| compound | space group | theory | result |
|---|---|---|---|
| orthorhombic HgSe₂Zn | Pmn2₁, orthorhombic | DFT-r2SCAN | rms displacement along one axis (Zn, 0 K) 5.0 pm; rms displacement along one axis (Zn, 300 K) 13.0 pm; rms displacement along one axis (Se, 0 K) 4.5 pm; rms displacement along one axis (Se, 300 K) 12.9 pm; rms displacement along one axis (Hg, 0 K) 4.9 pm; rms displacement along one axis (Hg, 300 K) 19.4 pm |
| Cd2P3Cl | C2/c | DFT-r2SCAN | rms displacement at 298 K (Cl, a) 0.136 Å; rms displacement at 298 K (Cl, b) 0.121 Å; rms displacement at 298 K (Cl, c) 0.200 Å |